Simulation summary

crystal	space group	method	result
LiPrGe	P-62m	r2SCAN	volume-normalised absorption cross-section of a small spherical particle in water over 400–700 nm 14 μm²/μm³; volume-normalised absorption cross-section of a small spherical particle in water over 700–1350 nm 3.2 μm²/μm³
CsGeVF6	P1	r2SCAN+U	V 3d electron count per atom (filled states) 3.0; barycentre of the filled part of the V 3d band referenced to the valence band edge E_v -2.32 eV; F 2p electron count per atom (filled states) 5.6; barycentre of the filled part of the F 2p band referenced to the valence band edge E_v -4.88 eV
Zr4InAsN2	P-6m2	r2SCAN	In-site V_zz -26.0 ×10²¹ V/m²; asymmetry parameter η of the In EFG tensor 0.00; In quadrupolar coupling magnitude 486 MHz; max. NQR freq. (In) 80.9 MHz; As-site V_zz -1.05 ×10²¹ V/m²; asymmetry parameter η of the As EFG tensor 0.00
BiScTeO6	P-31c	r2SCAN shifted to the HSE06 gap	refractive index at 589 nm (E ⊥ c) 2.18; refractive index for 589 nm light polarised parallel to the c-axis 2.14
Pt7ZnGe2Bi2	I4/mmm	r2SCAN	atomic volume 19.5 Å³/atom
Ho	Fm-3m	r2SCAN	interstitial electron count per f.u. 0.02
weberite Na2MgScF7	-	r2SCAN	density of states effective mass for electrons 1.8 mₑ; N_C (300 K) 6.2e+19 cm^-3; energy difference between the first and second conduction bands 0.15 eV; effective hole mass 16 mₑ; density of states effective mass of holes 14 mₑ; effective density of states at the valence band edge at 300 K 1.4e+21 cm^-3
Zr4AgAuN2	Amm2	r2SCAN	volume-normalised absorption cross-section of a small spherical particle in water over 400–700 nm 18 μm²/μm³; volume-normalised absorption cross-section of a small spherical particle in water over 700–1350 nm 4.5 μm²/μm³
Cr2NiRh5	I4/mmm	r2SCAN	Cr-site V_zz 0.85 ×10²¹ V/m²; asymmetry parameter η of the Cr EFG tensor 0.74; Cr quadrupolar coupling magnitude 3.09 MHz; max. NQR freq. (Cr) 1.68 MHz; Ni-site V_zz -1.25 ×10²¹ V/m²; asymmetry parameter η of the Ni EFG tensor 0.00
K3BiHg2O6	C2/m	HSE06	calculated smallest direct gap 2.69 eV; calculated band gap with SOC 2.37 eV; calculated lowest direct bandgap including spin-orbit interaction 2.70 eV
LaGdO2I2	P4mm	r2SCAN+rVV10 shifted to the HSE06 gap	refractive index at 589 nm (E ⊥ c) 2.21; refractive index for 589 nm light polarised parallel to the c-axis 2.11
YNi2Ge	R-3m	r2SCAN	volume-normalised absorption cross-section of a small spherical particle in water over 400–700 nm 27 μm²/μm³; volume-normalised absorption cross-section of a small spherical particle in water over 700–1350 nm 6.7 μm²/μm³